Computed values

compound	system	method	remark	position of the maximum in the electron ionisation cross-section [eV]
gaseous PMe3	name: trimethylphosphine	binary-encounter-Bethe (BEB) theory on G0W0 levels//ωB97X-D3(BJ)	not checked against measurements	67